Ge in Fd-3m, tensile axis ∥ [221], all other σij = 0 / DFT-r2SCAN / separation of the neighboring germanium atoms pulled apart most under tensile loading to 0% strain: 2.460 angstrom / separation of the neighboring germanium atoms pulled apart most under tensile loading to 1% strain: 2.474 angstrom / separation of the neighboring germanium atoms pulled apart most under tensile loading to 2.5% strain: 2.496 angstrom / separation of the neighboring germanium atoms pulled apart most under tensile loading to 5% strain: 2.533 angstrom / separation of the neighboring germanium atoms pulled apart most under tensile loading to 7.5% strain: 2.574 angstrom / separation of the neighboring germanium atoms pulled apart most under tensile loading to 10% strain: 2.620 angstrom